Calculated properties

1. I4/mmm MoSi2(001) on Pnma SrY2O4(001): r2SCAN+rVV10 (remark: this method failed a lab check: work of separation) work of separation 1.69 J/m²
2. Pa-3 MgTe2(110) on P-4m2 Ga2AsP(100) [zincblende (110)]: r2SCAN+rVV10 work of separation 0.59 J/m², shortest distance across 2.69 Å, interface dipole -0.38 eV
3. SrMoO4(001)–Pt(111) interface: r2SCAN+rVV10 (remark: this method failed a lab check: a work of adhesion's change between two substrates) work of separation 0.73 J/m², work of adhesion (at most twice the metal's surface energy) 0.73 J/m², contact angle 131 degrees
4. P21/m HfSe3(001) on F-43m GaN(110): r2SCAN+rVV10 work of separation 0.38 J/m², shortest distance across 2.98 Å, interface dipole -0.71 eV
5. Gd3NbO7(100)/GaSb(110) interface: r2SCAN+rVV10 work of separation 0.98 J/m², shortest distance across 1.85 Å, interface dipole -2.02 eV
6. P3121 BaZnO2(10-10) on P42/mnm MgH2(100): r2SCAN+rVV10 work of separation 1.29 J/m², shortest distance across 1.66 Å, interface dipole -0.72 eV
7. tetragonal YSi2(001)/AgGaTe2(103) interface: r2SCAN+rVV10 (remark: this method failed a lab check: work of separation) work of separation 0.83 J/m²
8. Cu2ZnSnSe4(100)/orthorhombic perovskite BaTiO3(100) interface: r2SCAN+rVV10 work of separation 0.36 J/m², shortest distance across 2.81 Å, interface dipole -0.85 eV
9. La2SiO5(−101)–Ir(001) interface: r2SCAN+rVV10 (remark: this method failed a lab check: a work of adhesion's change between two substrates) work of separation 1.38 J/m², work of adhesion (at most twice the metal's surface energy) 1.38 J/m², contact angle 128 degrees
10. R-3m KNdTe2(10-11) on P63mc CdSe(10-10): r2SCAN+rVV10 work of separation 0.38 J/m², shortest distance across 2.84 Å, interface dipole -1.16 eV
11. YGa2(11-20)/Ag(110) interface: r2SCAN+rVV10 work of separation 2.00 J/m², shortest distance across 2.53 Å, contact potential 0.20 eV
12. I41md NbAs(101) on Fm-3m PmPo(100): r2SCAN+rVV10 work of separation 2.00 J/m², shortest distance across 2.80 Å, contact potential 2.12 eV
13. A15 W(100)/NdB3O6(10-1) interface: r2SCAN+rVV10 (remark: this method failed a lab check: work of separation) work of separation 1.35 J/m²
14. SrAg5(0001)/Ta4AlC3(0001) interface: r2SCAN+rVV10 work of separation 2.95 J/m², shortest distance across 2.81 Å, contact potential -0.70 eV
15. KPrO2(0001)/ZrS2(0001) interface: r2SCAN+rVV10 work of separation 0.46 J/m², shortest distance across 3.31 Å, interface dipole -3.48 eV
16. Mg(0001) on Hf-ended SrHfO3(010) (orthorhombic perovskite structure): r2SCAN+rVV10 (remark: this method failed a lab check: a work of adhesion's change between two substrates) work of separation 0.84 J/m², work of adhesion (at most twice the metal's surface energy) 0.84 J/m², contact angle 75 degrees
17. YZn(100)/Ru(10-11) interface: r2SCAN+rVV10 work of separation 4.21 J/m², shortest distance across 2.44 Å, contact potential -0.67 eV
18. fcc Co(100)/SrRuO3(010) interface: r2SCAN+rVV10 work of separation 3.45 J/m², shortest distance across 1.90 Å, contact potential -0.30 eV
19. CoSi(001)–K(110) interface: r2SCAN+rVV10 work of separation 1.22 J/m², work of adhesion (at most twice the metal's surface energy) 0.26 J/m², contact angle 0 degrees, spacing 2.42 Å
20. FeAs2(101)/Rb2HgO2(001) interface: r2SCAN+rVV10 work of separation 0.37 J/m², shortest distance across 3.49 Å, interface dipole 2.03 eV
21. Cu2SnTe3(010)/MgGeAs2(100) interface: r2SCAN+rVV10 (remark: this method failed a lab check: work of separation) work of separation 0.62 J/m²
22. Fd-3m ZnAl2S4(111) on Pnma MoO3(100): r2SCAN+rVV10 work of separation 0.71 J/m², shortest distance across 1.82 Å, interface dipole -1.19 eV
23. Pnma Sr2Si(010) on R-3m KPrTe2(0001): r2SCAN+rVV10 work of separation 0.41 J/m², shortest distance across 3.23 Å, interface dipole 2.16 eV
24. RbO(011)/Li2CN2(100) interface: r2SCAN+rVV10 work of separation 0.19 J/m², shortest distance across 3.07 Å, interface dipole -0.74 eV
25. Co2AlSi2(0001)/Ir2P(111) interface: r2SCAN+rVV10 work of separation 3.96 J/m², shortest distance across 2.44 Å, contact potential 0.10 eV
26. SnO2(100)/BaMgF4(010) interface: r2SCAN+rVV10 work of separation 0.48 J/m², shortest distance across 2.12 Å, interface dipole 0.91 eV
27. NdSe(100)/cubic CdS(100) interface: r2SCAN+rVV10 (remark: this method failed a lab check: work of separation) work of separation 1.44 J/m²
28. Al(111)/Bi2Te3(0001) interface: r2SCAN+rVV10 (remark: this method failed a lab check: work of separation) work of separation 0.46 J/m²
29. Ni2Si(100)/LiPb(01-12) interface: r2SCAN+rVV10 work of separation 2.08 J/m², shortest distance across 2.42 Å, contact potential 0.76 eV
30. VTc(100)/Ge(100) interface: r2SCAN+rVV10 (remark: this method failed a lab check: work of separation) work of separation 3.96 J/m²
31. CaPtO3(110)/Si2N2O(110) interface: r2SCAN+rVV10 work of separation 2.15 J/m², shortest distance across 1.41 Å, interface dipole -1.73 eV
32. Pb(100)/Pd2B(010) interface: r2SCAN+rVV10 work of separation 1.85 J/m², shortest distance across 2.68 Å, contact potential -0.79 eV